DFT results

CoSiGe in F4̄3m, #216 by DFT (r2SCAN) => volume 13 Å^3/atom
FeCuO₃ in R3̄, #148 by DFT (PBEsol) (remark: not the ground state) => volume 9 Å^3/atom
VMo₂CrN₄ in P3m1, #156 by DFT (r2SCAN) => volume 9 Å^3/atom
Y₂NiAl in P4/mmm, #123 by SevenNet-l3i5 (machine-learned potential) => volume 21 Å^3/atom